| formula | space group | theory | remark | result |
|---|---|---|---|---|
| monoclinic Bi1 Cs1 F6 Pd1 | No. 8 | r2SCAN + spin-orbit coupling | - | energy separation of the spin-split valence bands 7 meV; VB spin-splitting coefficient α 0.07 eV Å; spin splitting of the conduction band 4 meV; linear spin-splitting coefficient of the conduction band 0.17 eV Å |
| triclinic Ga2 Se1 Te3 Zn1 | No. 1 | r2SCAN+rVV10 | - | theoretical min. direct gap 1.58 eV; theoretical band gap with SOC 1.17 eV |
| orthorhombic Cu5 Ni1 Sc6 | No. 65 | r²SCAN | - | shear modulus of elasticity 44.4 GPa; Young modulus 116 GPa; negative ratio of transverse to axial strain 0.31; ρ 5.35 g cm⁻³; bulk modulus B 99.2 GPa; elastic anisotropy (universal index) 0.04 |
| Sr2IrCuN | P4/mmm | r²SCAN | - | absolute value of eQV_zz/h at the copper nucleus 4.70 MHz; Cu NQR frequency ν_NQR (highest line) 2.35 MHz; N-site Vzz -3.99 ×10²¹ V/m²; η of the EFG at N 0.00; absolute value of eQV_zz/h at the nitrogen nucleus 1.97 MHz; N NQR frequency ν_NQR (highest line) 1.48 MHz |
| trigonal Ag1 Al1 Ca1 F6 | No. 163 | HSE | - | theoretical min. direct gap 5.19 eV; theoretical band gap with SOC 5.10 eV |
| orthorhombic Co5 Rh1 Sc6 | No. 65 | r²SCAN | metallic, and in good metals electrons carry most of the heat | bulk-to-shear modulus ratio 1.61; vl 5.75 km/s; vt 3.35 km/s; mean sound speed 3.72 km/s; TD 442 K; amorphous limit of the lattice thermal conductivity 1.1 W/(m·K) |
| CsTlSiSe3 | P-1 | r2SCAN + spin-orbit coupling | - | energy separation of the spin-split valence bands 0.00 meV; VB spin-splitting coefficient α 0.00 eV Å; spin splitting of the conduction band 0.00 meV; linear spin-splitting coefficient of the conduction band 0.00 eV Å |
| rhombohedral Ce1 Li1 Po2 | No. 166 | r2SCAN+rVV10 | - | electron effective mass m* 13.00 m₀ |
| tetragonal Au2 Br7 Cs3 | No. 139 | r2SCAN+rVV10 | - | volume 33.9 Å^3/atom |
| monoclinic Cs2 Np2 Pb1 Se6 | No. 12 | r2SCAN+rVV10 | - | mh* (∥ b) 4.2 m₀; valence-band hole effective mass at an angle of 3° to a 4.8 m₀; effective hole mass along a direction tilted 3° from the normal to the a–b plane 39 m₀ |
| tetragonal Ba1 Ga1 In1 Mg2 | No. 107 | r²SCAN | - | Ga 4s electron count per atom (filled states) 1.5; centre of gravity of the occupied Ga 4s states with respect to the Fermi energy -5.97 eV; Ga 4p electron count per atom (filled states) 3.3; centre of gravity of the occupied Ga 4p states with respect to the Fermi energy -1.48 eV |
| Ruddlesden-Popper Ca2LaMn2O7 | No. 139 | r2SCAN+U | - | ⟨q_Bader⟩(Ca) 1.60 e; ⟨q_Bader⟩(La) 2.16 e; ⟨q_Bader⟩(Mn) 1.90 e; ⟨q_Bader⟩(O) -1.31 e |